DFT results

formula & case & theory & remark & vertical ionization energy [eV] & adiabatic ionization energy [eV] & vertical electron affinity [eV] \\
\hline
gaseous SeOBr & name: bromooxoselenium & ωB97M-V//ωB97X-D3(BJ) & not checked against measurements & 9.56 & 9.41 & 1.91 \\